First-principles data

Formula  Space group  System  Functional  Calculated gap between filled and empty levels [eV]  Net spin moment of the cell [μB]  Largest spin moment on one atom [μB]
ordered Mg₀.₂₅Cd₀.₂₅Zn₀.₅O  Cmmm, orthorhombic  N replacing O (next to 2 Cd, 2 Mg and 2 Zn), 1 out of 16  PBE0  1.987  1  0.642